Simulation summary

We ran RPBE//rev-vdW-DF2 on Mo(111) slab with a (CH<sub>3</sub>)<sub>3</sub>CN adsorbate layer (1.55 nm² cell) (remark: not checked against measurements) and found that its mean formation energy per adsorbate (4.5 per nm², against CH4(g), NH3(g) and H2(g)) is 4.50 eV.

We ran r2SCAN+rVV10//rev-vdW-DF2 on C overlayer of adatoms on Si-terminated Mo<sub>3</sub>Si(110) (1.35 nm² cell) (remark: not checked against measurements; the surface itself rearranges; lies above a mixture of thinner and denser layers in rev-vdW-DF2) and found that its mean formation energy per adsorbate (5.9 per nm², against CH4(g) and H2(g)) is 2.55 eV and its mean formation energy per adsorbate (11.8 per nm², against CH4(g) and H2(g)) is 2.35 eV.

We ran rev-vdW-DF2 on atomic hydrogen adsorbed as a layer on Co/Si-terminated CoSi<sub>2</sub>(110) (1.21 nm² cell) (remark: not checked against measurements) and found that its mean formation energy per adsorbate (0.8 per nm², against H2(g)) is -0.26 eV, its mean formation energy per adsorbate (4.9 per nm², against H2(g)) is -0.31 eV, its mean formation energy per adsorbate (7.4 per nm², against H2(g)) is -0.31 eV, its mean formation energy per adsorbate (9.9 per nm², against H2(g)) is -0.32 eV, its mean formation energy per adsorbate (12.4 per nm², against H2(g)) is -0.30 eV and its mean formation energy per adsorbate (14.8 per nm², against H2(g)) is -0.26 eV.

We ran r2SCAN+rVV10//rev-vdW-DF2 on an adlayer of NH on Ru(0001) (1.02 nm² cell) and found that its mean formation energy per adsorbate (13.8 per nm², against NH3(g) and H2(g)) is -0.13 eV and its mean formation energy per adsorbate (15.7 per nm², against NH3(g) and H2(g)) is 0.08 eV.

When an adlayer of TaCp on Al-terminated Al3Ta(110) (1.4 nm² cell) is calculated with RPBE//rev-vdW-DF2 (remark: not checked against measurements), the mean formation energy per adsorbate (0.7 per nm², against Ta(s), CH4(g) and H2(g)) is 6.01 eV, the mean formation energy per adsorbate (1.4 per nm², against Ta(s), CH4(g) and H2(g)) is 5.82 eV, the mean formation energy per adsorbate (2.9 per nm², against Ta(s), CH4(g) and H2(g)) is 6.02 eV and the mean formation energy per adsorbate (4.3 per nm², against Ta(s), CH4(g) and H2(g)) is 6.75 eV.

When an adlayer of NiCp on Si-terminated NiSi2(111) (1.15 nm² cell) is calculated with RPBE//rev-vdW-DF2 (remark: not checked against measurements), the mean formation energy per adsorbate (0.9 per nm², against Ni(s), CH4(g) and H2(g)) is 5.94 eV, the mean formation energy per adsorbate (1.7 per nm², against Ni(s), CH4(g) and H2(g)) is 5.95 eV, the mean formation energy per adsorbate (2.6 per nm², against Ni(s), CH4(g) and H2(g)) is 5.97 eV, the mean formation energy per adsorbate (3.5 per nm², against Ni(s), CH4(g) and H2(g)) is 6.40 eV and the mean formation energy per adsorbate (5.2 per nm², against Ni(s), CH4(g) and H2(g)) is 7.44 eV.

We ran RPBE//rev-vdW-DF2 on an overlayer of CH<sub>3</sub>C species on the ScSi(010) slab terminated by both Sc and Si atoms (bulk axes c < a < b) (1.16 nm² cell) (remark: not checked against measurements) and found that its mean formation energy per adsorbate (0.9 per nm², against CH4(g) and H2(g)) is 2.70 eV, its mean formation energy per adsorbate (1.7 per nm², against CH4(g) and H2(g)) is 2.63 eV, its mean formation energy per adsorbate (2.6 per nm², against CH4(g) and H2(g)) is 2.69 eV, its mean formation energy per adsorbate (3.4 per nm², against CH4(g) and H2(g)) is 2.68 eV, its mean formation energy per adsorbate (4.3 per nm², against CH4(g) and H2(g)) is 2.69 eV and its mean formation energy per adsorbate (5.2 per nm², against CH4(g) and H2(g)) is 2.72 eV.

We ran rev-vdW-DF2 on the CN adlayer on the Si-terminated (10-11) surface of hexagonal MoSi<sub>2</sub> (1.07 nm² cell) (remark: not checked against measurements; the surface itself rearranges; at best metastable in rev-vdW-DF2; may be far too high, as forms that rebuild the surface were set aside) and found that its mean formation energy per adsorbate (13.1 per nm², against CH4(g), NH3(g) and H2(g)) is 2.65 eV and its mean formation energy per adsorbate (15.0 per nm², against CH4(g), NH3(g) and H2(g)) is 3.07 eV.

We ran rev-vdW-DF2 on I overlayer of adatoms on Si-terminated Mo<sub>5</sub>Si<sub>3</sub>(110) (1.01 nm² cell) (remark: not checked against measurements) and found that its mean formation energy per adsorbate (1.0 per nm², against I2(g)) is -1.98 eV, its mean formation energy per adsorbate (2.0 per nm², against I2(g)) is -1.96 eV, its mean formation energy per adsorbate (3.0 per nm², against I2(g)) is -1.93 eV, its mean formation energy per adsorbate (4.0 per nm², against I2(g)) is -1.76 eV, its mean formation energy per adsorbate (5.0 per nm², against I2(g)) is -1.66 eV and its mean formation energy per adsorbate (6.0 per nm², against I2(g)) is -1.58 eV.

We ran optB88-vdW//rev-vdW-DF2 on CH<sub>3</sub>O overlayer on Al<sub>3</sub>Sc(111) with both Al and Sc exposed (1.16 nm² cell) (remark: not checked against measurements; the surface itself rearranges; at best metastable in rev-vdW-DF2; may be far too high, as forms that rebuild the surface were set aside) and found that its mean formation energy per adsorbate (12.1 per nm², against CH4(g), H2O(g) and H2(g)) is 0.06 eV.

When an adlayer of Cp on Rh(111) (1.57 nm² cell) is calculated with optB88-vdW//rev-vdW-DF2 (remark: not checked against measurements), the mean formation energy per adsorbate (0.6 per nm², against CH4(g) and H2(g)) is 3.63 eV, the mean formation energy per adsorbate (1.3 per nm², against CH4(g) and H2(g)) is 3.70 eV, the mean formation energy per adsorbate (1.9 per nm², against CH4(g) and H2(g)) is 3.75 eV, the mean formation energy per adsorbate (2.5 per nm², against CH4(g) and H2(g)) is 3.81 eV and the mean formation energy per adsorbate (3.2 per nm², against CH4(g) and H2(g)) is 4.28 eV.

When an adsorption layer of SiCl on the (210) facet of HfSi (silicon termination, cell edges b < c < a) (1.07 nm² cell) is calculated with r2SCAN+rVV10//rev-vdW-DF2 (remark: not checked against measurements; lies above a mixture of thinner and denser layers in rev-vdW-DF2), the mean formation energy per adsorbate (5.6 per nm², against SiH4(g), HCl(g) and H2(g)) is -1.27 eV.